HSE06 gives CoNi3O4 [I4/mmm, tetragonal] a magnetization M of 0.00 μB per atom. r2SCAN predicts that Zn5MnO11H6F [P3m1, trigonal] has a magnetization M of 0.00 μB per atom. r2SCAN+rVV10 gives WAsO4 [Pna21, orthorhombic] (remark: the magnetic order is undecided) a magnetization M of 0.15 μB per atom. r2SCAN+rVV10 predicts that Mg3O2S [P3, trigonal] has a magnetization M of 0.00 μB per atom. r2SCAN predicts that InTaN [Pmc21] has a magnetization M of 0.00 μB per atom. r2SCAN predicts that Ti3C [P6322, hexagonal] has a magnetization M of 0.00 μB per atom. r2SCAN predicts that NiInGe [P4/mbm] has a magnetization M of 0.00 μB per atom. r2SCAN gives Hf2MnCaSe6 [R3, rhombohedral] a magnetization M of 0.00 μB per atom. r2SCAN gives MoCa3O5 [C2/c, monoclinic] a magnetization M of 0.00 μB per atom. r2SCAN gives In4C [P21/m, monoclinic] a magnetization M of 0.00 μB per atom. r2SCAN predicts that Ta5N3 [C2/c, monoclinic] has a magnetization M of 0.00 μB per atom. r2SCAN+rVV10 predicts that TaFe3Se5 [P-1, triclinic] has a magnetization M of 0.02 μB per atom.